First-principles data

Calculations on PtAl (P213) with PBEsol + defect scattering theory (remark: not checked against measurements; this defect holds the excess only below a site fraction of about 3e-07 at 400 °C; only the initial slope, as a whole at.% may add far less; spin-orbit coupling would change it) yield a residual resistivity per at.% excess Al in the dilute limit, with Pt vacancies as the compensating defect of 77.2 uOhm cm.
Calculations on tetragonal Al₃Ta (#139) (Strukturbericht D0_22) with PBEsol + defect scattering theory (remark: not checked against measurements; only the initial slope, as a whole at.% may add far less; spin-orbit coupling would change it) yield a residual resistivity per at.% excess Al in the dilute limit, with Ta vacancies as the compensating defect of 97.9 uOhm cm.
Calculations on cubic Al₃Zr (#221) with r²SCAN + defect scattering theory (remark: not checked against measurements) yield a residual resistivity per at.% excess Al in the dilute limit, with Zr vacancies as the compensating defect of 13.7 uOhm cm.